First-principles data

[HSE06+D3] triclinic Ag2CdSnSeS3 (space group P1): volume = 24.4 Å³ per atom
[DFT (r2SCAN)] monoclinic NbO(PO4) (space group Cc): electronic permittivity by r2SCAN = 3.68